{"compound": "platinum dialuminide", "space_group": "Fm-3m", "system": "CaF2 prototype, uniform dilation under tensile load", "method": "DFT-r2SCAN", "remark": "past the first instability in r2SCAN", "interatomic distance of the most elongated Pt-Al neighbor pair at 12% average linear strain [Å]": 2.861, "interatomic distance of the most elongated Pt-Al neighbor pair at 14% average linear strain [Å]": 2.912, "interatomic distance of the most elongated Pt-Al neighbor pair at 16% average linear strain [Å]": 2.963, "interatomic distance of the most elongated Pt-Al neighbor pair at 18% average linear strain [Å]": 3.014}